Task: estimate the r²SCAN+rVV10 result for the etch step F2(g) → F (on a further Si) + F (on a further Si and a further Si), with the surface's Si-Si parted (the first reaction of F2 near the Si-Si back bond of (*Si)SiF3; once the site has reacted with 2 F2) on Si(100)-(2×1) surface with every surface dimer terminated by one F per atom (1.18 nm² surface cell) (remark: not checked against measurements).
Answer: E_ads before reaction (negative = bound) -0.15 eV and energy of the product relative to the separated reactants -5.87 eV

Q: What does RPBE//r²SCAN+rVV10 give for the etch step (*O)3Si(OH) + H3PO4(g) → (*O)2Si(OH)(OPO(OH)2) + *OH (H3PO4 breaking the Si-O back bond) on amorphous SiO2 with 4.1 OH per nm² (at the Si that starts bonded to O at 1.59, O at 1.62, O at 1.64 and O at 1.65 Å, whose 1.65 Å bond breaks, 1.45 nm² cell) (remark: not checked against measurements; one patch of a glass that a learned potential made; one site of one small amorphous model; the surface is metastable, as it has a lower form)?
A: The adsorption energy E_ads before reaction (negative = exothermic) is -0.28 eV, the energy change on forming the product from the separated reactants is -0.81 eV and the ΔE_rxn (separated reactants → product, best site found) is -0.85 eV.